Simulation summary

Crystal, Symmetry, System, Functional, Remark, Computed band gap [eV]
LiSnBr₃, P2₁/m, -, RS-DDH, -, 3.98
Li₂NbSbO₆, R3̄, -, optPBE-vdW, -, 2.62
AgZrZn2, Amm2, on the lattice of MgZrZn2, r²SCAN, -, 0.00
Cd₄O₃S, I4̄2m, under 12 GPa, vdW-DF3-opt1, doubtful: the gap is so narrow that the bands may be crossed or inverted, 0.06
Au₃TaSe₄, P4̄3m, -, DD-r2SCANH, -, 1.35
AgAl₃As₂Te₂, P4̄m2, -, r²SCAN, -, 1.19
ordered Ga₀.₄Al₀.₆Sb, I4̄m2, -, GGA-PBEsol, -, 0.74
Ti₃N, P6₃22, -, BEEF-vdW, -, 0.00
Mg₅CdO₆, P6̄m2, -, HSE06, -, 3.27
Cd5MgS4Se2, Pmm2, -, rev-vdW-DF2, -, 0.98
Hf₂W, C2/m, -, HSE06, -, 0.00
OsO₄, I4̄2m, -, DD-r2SCANH, -, 6.63